Calculated properties

Compound  Symmetry  System  Functional  Surface energy σ [J m-2]
γ-WO3  -  (010)-oriented surface  DFT-r2SCAN  1.12
TaNbN2  P63/mmc  (10-13) surface  DFT-r2SCAN  2.93
ThB12  Fm-3m  (210) surface  DFT-r2SCAN  2.88
MgCd3Se4  P-43m  (110) surface  DFT-r2SCAN  0.41
Zn4Au3Rb3  P-3m1  (10-12)-oriented surface  DFT-r2SCAN  0.47
Cs2LiTaO4  Fddd  (011) surface  DFT-r2SCAN  0.18
LaOSe  Cmce  (111)-oriented surface  DFT-r2SCAN  0.71
SnMnN2  Pna21  (100)-oriented surface  DFT-r2SCAN  1.14
ScTi(BO3)2  P-1  (121) surface  DFT-r2SCAN  0.94
Na2Li2Zn15  R-3m  (11-20) surface  DFT-r2SCAN  0.86
Co4Ca  I4/mmm  (103)-oriented surface  DFT-r2SCAN  1.61
ZnN2O2F4  P21/c  (011)-oriented surface  r2SCAN+rVV10  0.28
Sc2GaAl  Fm-3m  (110) surface  r2SCAN+rVV10  1.33
Cu2Ba  P6/mmm  (11-22)-oriented surface  r2SCAN+rVV10  0.79
LuHO  F-43m  (211)-oriented surface  DFT-r2SCAN  1.42
AlAg3BaSi  P-6m2  (20-21)-oriented surface  DFT-PBEsol  0.73